{"formula": "Cu3AgNb4O12", "sg": "P1", "case": "at 2.5 GPa", "xc": "rMS-RPBEl", "remark": "doubtful", "hole effective mass mh* harmonically averaged over directions [m_0]": 2.420}
{"formula": "HfO₃", "sg": "Cmcm", "case": "+1% (010) biaxial strain, out-of-plane dimension fixed", "xc": "r²SCAN+D3(BJ)", "remark": "doubtful", "hole effective mass mh* harmonically averaged over directions [m_0]": 3.357}
{"formula": "BaSr2SnO", "sg": "P4/mmm", "xc": "MACE-MPA-0+D3(BJ) (machine-learned potential)", "E_form [eV atom⁻¹]": -1.60}
{"formula": "Fe4Ir2GaSn", "sg": "P-4m2", "xc": "PBEsol", "atomic volume [Å^3/atom]": 13.3}